the reaction CH2CN* → CH2* + CN* on Co/Si-terminated CoSi(100) / harmonic transition-state theory on r2SCAN+rVV10//rev-vdW-DF2 (remark: the same calculation in rev-vdW-DF2 missed its lab check on barriers; the slab's lower magnetic state isn't used) / log10 of the forward rate constant in s⁻¹ (200 °C): 4.1 / log10 of the forward rate constant in s⁻¹ (300 °C): 5.5 / log10 of the forward rate constant in s⁻¹ (400 °C): 6.6 / log10 of the backward rate constant in s⁻¹ (300 °C, per site at unit coverages): 6.8
Al(CH2CHCH2)(CH3)2* fragmentation step giving Al(CH2CHCH2)(CH3)* + CH3* on a NiAl(110) slab with an Al/Ni mixed termination / harmonic transition-state theory on RPBE//rev-vdW-DF2 / log10 of the forward rate constant in s⁻¹ (200 °C): 7.6 / log10 of the forward rate constant in s⁻¹ (300 °C): 8.4 / log10 of the forward rate constant in s⁻¹ (400 °C): 9.0 / log10 of the backward rate constant in s⁻¹ (300 °C, per site at unit coverages): 7.9 / log10 of the reaction probability per collision from the gas (300 °C): -10.6
reaction Si3H8* → SiH3SiH2* + SiH3* on Si-terminated C54-TiSi2(111) precovered with 8.8 Si per nm², supercell area of 1.36 nm² / harmonic transition-state theory on r2SCAN+rVV10//rev-vdW-DF2 (remark: the same calculation in rev-vdW-DF2 missed its lab check on clean surfaces' barriers) / log10 of the forward rate constant in s⁻¹ (200 °C): 3.2 / log10 of the forward rate constant in s⁻¹ (300 °C): 4.8 / log10 of the forward rate constant in s⁻¹ (400 °C): 5.9 / log10 of the backward rate constant in s⁻¹ (300 °C, per site at unit coverages): -4.4 / log10 of the reaction probability per collision from the gas (300 °C): -8.0
reaction AlH(acac)* → Al(acac)* + H* on Al/Ir-terminated IrAl(110), acac: acetylacetonate / harmonic transition-state theory on rev-vdW-DF2 (remark: this method missed its lab check on barriers; a bond is so stretched that an adsorbate may be little more than its pieces) / log10 of the forward rate constant in s⁻¹ (200 °C): 11.9 / log10 of the forward rate constant in s⁻¹ (300 °C): 12.1 / log10 of the forward rate constant in s⁻¹ (400 °C): 12.3